First-principles data

| Formula | System | Functional | Remark | Electron affinity [eV] |
|---|---|---|---|---|
| Mo2SeTe3 | sheet, -1% uniaxial strain along a shortest lattice vector | DFT-PBEsol | doubtful | 4.0 |
| PbSe | 2D sheet, in-plane ε_xx = ε_yy = +1% | LAK | - | 2.7 |
| MnBi₂S₂Te₂ | 2D sheet | DFT-PBE | doubtful | 3.8 |
| WMoTe4 | sheet, +0.5% biaxial strain in its plane | HSE06@PBE | - | 3.3 |
| PTeSbSe2 | sheet, on the lattice of PTeAsSe2 | DFT-HSE06 | doubtful | 4.2 |
| CdCl2 | sheet | DFT-HSE06 | - | 3.7 |
| PbFI | 2D sheet, in-plane ε_xx = ε_yy = +0.75% | DFT-PBE | - | 4.3 |
| HgGeTe₂ | 2D sheet, in-plane ε_xx = ε_yy = +1.2% | DFT-HSE06 | doubtful | 4.9 |
| InBiPBr | 2D sheet, in-plane ε_xx = ε_yy = +4% | MS2 | doubtful | 5.1 |
| MoO₃ | 2D sheet | DFT-PBE | - | 6.6 |
| ScGe2SbS5 | sheet, +2% biaxial strain in its plane | RPBE | doubtful | 5.5 |
| GeSe | sheet | DFT-PBE | - | 3.4 |
| ordered SnS₀.₇₅Se₀.₂₅ | 2D sheet | r2SCAN+rVV10 | doubtful | 3.3 |
| Ba₃SnO₄ | 2D sheet, +1% uniaxial strain along the shortest lattice vector | PW91 | doubtful | 2.5 |
| Hf₂SnTiS₈ | 2D sheet | DFT-r2SCAN | - | 5.7 |
| HfSSe | 2D sheet | DFT-r2SCAN | - | 5.1 |
| PdSe₂ | 2D sheet | HSE06@PBE | - | 3.9 |
| CrAsS₄ | 2D sheet | HSEsol | not the ground state | 5.2 |
| PbSeO₃ | 2D sheet, in-plane ε_xx = ε_yy = -1.5% | r2SCAN+SOC | - | 2.2 |
| Sb₂SeTe₂ | 2D sheet, +1% uniaxial strain along the shortest lattice vector | DFT (LDA) | doubtful | 4.8 |
| GeSnS₂Se₂ | 2D sheet, +2.4% uniaxial strain along the shortest lattice vector, other dimensions fixed | DFT (LDA) | - | 5.9 |
| PtSe₂ | 2D sheet, uniaxially strained in-plane by +1%, normal to a shortest lattice vector | DFT-r2SCAN | - | 4.4 |
| Mo₄S₆TeSe | 2D sheet, in-plane ε_xx = ε_yy = +3% | DFT-PBE | doubtful | 4.7 |
| LaYGeI₂ | 2D sheet, in-plane ε_xx = ε_yy = +1.5% | HSE06@PBE | doubtful | 4.2 |
| TiZr2S6 | sheet, -2.4% uniaxial strain in its plane, at right angles to a shortest lattice vector | DFT-r2SCAN | - | 5.6 |
| MoSe₂ | 2D sheet | DFT-r2SCAN | - | 4.0 |
| GeBi₂Te₄ | 2D sheet | DFT-r2SCAN | - | 4.1 |
| Sb₂Se₃ | 2D sheet, lattice fixed to that of Sb₂S₃ | DFT (LDA) | - | 4.2 |
| ordered As₂S₁.₅Se₁.₅ | 2D sheet, lattice fixed to that of Sb₄S₃Se₃ | DFT-PBE | doubtful | 5.2 |
| In₂GaAlSe₆ | 2D sheet, in-plane ε_xx = ε_yy = +6% | DFT-PBEsol | - | 4.7 |
| In₃Se₂S | 2D sheet | DFT-r2SCAN | doubtful | 4.4 |
| Bi3SbSe6 | sheet | DFT (LDA) | - | 5.3 |